When an O atom (bonded to 2 In and 2 Zn; to 1 In and 2 Zn without the defect; 2.83 Å from the defect) at an O vacancy holding one H (charge -1; as H on metal; the missing O was bonded to 2 In and 2 Zn; nearest metals In at 2.2 Å, In at 2.2 Å, Zn at 2.5 Å, Zn at 2.9 Å and Zn at 3.0 Å) in amorphous phase of In-Ga-Zn-O with 2:1:2 cation stoichiometry is calculated with HSE06 on r2SCAN geometries (remark: such values missed their lab check; a learned potential made the glass; it may ionize in a larger cell; metals trap two of the electrons, and in HSE06 such forms are almost never as stable as charge +1; includes a lasting rearrangement of the glass), the electric quadrupole coupling constant C_Q of the O-17 nucleus is -1.96 MHz.
We ran HSE06 on r2SCAN geometries on an O atom (bonded to 1 In, 2 Ga and 1 Zn at 1.87 to 2.28 Å) in a-InGaZnO$_4$ obtained at a quenching rate of 3 K ps⁻¹ (defect-free quenched configuration #8) (remark: such values missed their lab check; a learned potential made the glass) and found that its electric quadrupole coupling constant C_Q of the O-17 nucleus is 4.68 MHz.
When an O atom (bonded to 2 In and 1 Ga; 3.87 Å from the defect) at interstitial H (charge -1; as a hydroxyl; nearest metals Ga at 2.4 Å, Ga at 2.5 Å, In at 2.6 Å, Zn at 3.0 Å and In at 3.1 Å) in amorphous phase of In-Ga-Zn-O with 5:1:3 cation stoichiometry is calculated with DFT (r2SCAN) (remark: such values missed their lab check; a learned potential made the glass; it may ionize in a larger cell; metals trap two of the electrons, and in HSE06 such forms are almost never as stable as charge +1; includes a lasting rearrangement of the glass), the electric quadrupole coupling constant C_Q of the O-17 nucleus is 3.97 MHz and the quadrupolar asymmetry parameter η$_Q$ is 0.49.
When an O atom (bonded to 2 In and 2 Zn at 1.97 to 2.30 Å) in amorphous InZnO_x (In/Zn = 1/1) (defect-free quenched configuration #4) is calculated with DFT (r2SCAN) (remark: such values missed their lab check; a learned potential made the glass), the electric quadrupole coupling constant C_Q of the O-17 nucleus is 2.09 MHz and the quadrupolar asymmetry parameter η$_Q$ is 0.62.
We ran LAK on r2SCAN geometries on an O atom (bonded to 2 Ga and 1 Zn; 3.04 Å from the defect) at an O vacancy holding one H (charge -1; as H on metal; the missing O was bonded to 3 Ga; nearest metals In at 1.6 Å, Zn at 1.7 Å, In at 2.6 Å, Ga at 2.7 Å and Zn at 3.9 Å) in amorphous phase of In-Ga-Zn-O with 1:2:1 cation stoichiometry (remark: such values missed their lab check; a learned potential made the glass; metals trap two of the electrons, and in HSE06 such forms are almost never as stable as charge +1) and found that its electric quadrupole coupling constant C_Q of the O-17 nucleus is 5.16 MHz.
When an O atom (bonded to 2 In, 1 Ga and 1 Zn at 1.85 to 2.20 Å) in amorphous phase of In-Ga-Zn-O with 2:3:1 cation stoichiometry (defect-free quenched configuration #1) is calculated with HSE06 on r2SCAN geometries (remark: such values missed their lab check; a learned potential made the glass), the electric quadrupole coupling constant C_Q of the O-17 nucleus is -3.08 MHz.
When an O atom (bonded to 3 In and 1 Zn; to 2 In and 2 Zn without the defect; 2.89 Å from the defect) at an O vacancy holding two H (charge +2; as one H on metal and a hydroxyl; the missing O was bonded to 4 In and 1 Zn; nearest metals Zn at 2.0 Å, In at 2.3 Å, In at 2.6 Å, In at 2.7 Å and In at 2.8 Å) in amorphous InZnO_x (In/Zn = 5/1) is calculated with LAK on r2SCAN geometries (remark: such values missed their lab check; a learned potential made the glass), the electric quadrupole coupling constant C_Q of the O-17 nucleus is -2.33 MHz.
When an O atom (bonded to 1 Ga and 3 Zn at 1.88 to 2.20 Å) in amorphous phase of In-Ga-Zn-O with 1:1:4 cation stoichiometry (defect-free quenched configuration #1) is calculated with r2SCAN with semicore states (remark: such values missed their lab check; a learned potential made the glass), the electric quadrupole coupling constant C_Q of the O-17 nucleus is -2.46 MHz.
We ran DFT (r2SCAN) on an O atom (bonded to 2 Ga and 1 Zn at 1.88 to 1.99 Å) in amorphous Ga-Zn oxide (Ga:Zn = 5:1) (defect-free, quenched sample 2) (remark: such values missed their lab check; a learned potential made the glass) and found that its electric quadrupole coupling constant C_Q of the O-17 nucleus is 2.95 MHz and its quadrupolar asymmetry parameter η$_Q$ is 0.33.
When an O atom (bonded to 1 Ga and 2 Zn; 3.61 Å from the defect) at interstitial H (charge +1; as a hydroxyl; nearest metals Zn at 2.4 Å, Zn at 2.5 Å, Zn at 2.5 Å, Zn at 2.6 Å and Ga at 2.8 Å) in amorphous phase of In-Ga-Zn-O with 1:3:6 cation stoichiometry is calculated with LAK on r2SCAN geometries (remark: such values missed their lab check; a learned potential made the glass), the electric quadrupole coupling constant C_Q of the O-17 nucleus is -4.25 MHz.
When an O atom (bonded to 3 In and 1 Ga; 2.58 Å from the defect) (the lower in coupling of 2 such) at an O vacancy holding one H (charge +1; as H on metal; the missing O was bonded to 2 In and 2 Ga; nearest metals Ga at 2.1 Å, In at 2.2 Å, In at 2.2 Å, Ga at 2.4 Å and In at 3.5 Å) in amorphous phase of In-Ga-Zn-O with 3:2:1 cation stoichiometry is calculated with DFT (r2SCAN) (remark: such values missed their lab check; a learned potential made the glass), the electric quadrupole coupling constant C_Q of the O-17 nucleus is -3.09 MHz and the quadrupolar asymmetry parameter η$_Q$ is 0.21.
When an O atom (bonded to 2 In and 1 Ga; 2.34 Å from the defect) at interstitial H (charge +1; as a hydroxyl; nearest metals Ga at 2.4 Å, In at 2.7 Å, Ga at 2.8 Å, Ga at 3.0 Å and In at 3.2 Å) in amorphous InGaO_x (In/Ga = 2/1) is calculated with HSE06 on r2SCAN geometries (remark: such values missed their lab check; a learned potential made the glass), the electric quadrupole coupling constant C_Q of the O-17 nucleus is 5.25 MHz.
We ran HSE06 on r2SCAN geometries on an O atom (bonded to 3 Ga; 2.30 Å from the defect) at interstitial H (charge -1; as a hydroxyl; nearest metals Ga at 2.4 Å, Ga at 2.4 Å, Ga at 2.8 Å, Ga at 3.2 Å and Ga at 3.4 Å) in amorphous Ga2O3 (remark: such values missed their lab check; a learned potential made the glass; metals trap two of the electrons, and in HSE06 such forms are almost never as stable as charge +1; includes a lasting rearrangement of the glass) and found that its electric quadrupole coupling constant C_Q of the O-17 nucleus is 5.52 MHz.
We ran LAK on r2SCAN geometries on an O atom (of a hydroxyl; neighbours Zn at 2.09 Å (which has 4 O), In at 2.32 Å (5 O); H at 0.975 Å; 0.98 Å from the defect) at an O vacancy holding two H (charge +2; as one H on metal and a hydroxyl; the missing O was bonded to 3 In and 1 Zn; nearest metals Zn at 1.9 Å, In at 2.0 Å, In at 2.3 Å, In at 2.9 Å and Zn at 3.7 Å) in amorphous phase of In-Ga-Zn-O with 1:1:2 cation stoichiometry (remark: such values missed their lab check; a learned potential made the glass) and found that its electric quadrupole coupling constant C_Q of the O-17 nucleus is -5.80 MHz and its quadrupolar asymmetry parameter η$_Q$ is 0.81.
When an O atom (bonded to 1 In, 1 Ga and 1 Zn; 2.86 Å from the defect) at an O vacancy (charge 0; the missing O was bonded to 4 In; nearest metals In at 1.7 Å, In at 1.9 Å, In at 2.4 Å, In at 2.7 Å and In at 3.6 Å) in amorphous phase of In-Ga-Zn-O with 2:1:1 cation stoichiometry is calculated with DFT (r2SCAN) (remark: such values missed their lab check; a learned potential made the glass), the electric quadrupole coupling constant C_Q of the O-17 nucleus is 2.75 MHz and the quadrupolar asymmetry parameter η$_Q$ is 0.78.
We ran LAK on r2SCAN geometries on an O atom (bonded to 3 In and 2 Zn; to 2 In and 2 Zn without the defect; 3.31 Å from the defect) at interstitial H (charge -1; as H on metal; nearest metals Zn at 1.6 Å, Zn at 1.9 Å, In at 2.9 Å, Zn at 3.0 Å and Zn at 3.0 Å) in amorphous InZnO_x (In/Zn = 1/3) (remark: such values missed their lab check; a learned potential made the glass; usually not the lowest form at this charge) and found that its electric quadrupole coupling constant C_Q of the O-17 nucleus is -2.14 MHz.